Computed values

Compound, Symmetry, System, Functional, Result
trigonal B3 Ga2 N6 Sc1, P3m1, -, PET-OMat-S (machine-learned potential), lowest q = 0 optical phonon frequency ν_opt (minus sign if imaginary) -100.4 cm-1
tetragonal Ir2 Si2 Th1, P4/nmm, "+3% biaxial strain in the (001) plane, other dimensions held", DFT-PBEsol, lowest q = 0 optical phonon frequency ν_opt (minus sign if imaginary) 66.87 cm-1
orthorhombic lead(II) selenide, Cmcm, +2.4% uniaxial strain along [100], r2SCAN+rVV10, lowest q = 0 optical phonon frequency ν_opt (minus sign if imaginary) 22.23 cm-1
tetragonal Cl5 K2 Na3, I4/mmm, -, DFT-PBEsol, "lowest q = 0 optical phonon frequency ν_opt (minus sign if imaginary) 41.36 cm-1; relative permittivity ε_r (electronic contribution, averaged over directions) 2.480; n_∞ (orientational average) 1.575; extraordinary minus ordinary refractive index -0.007"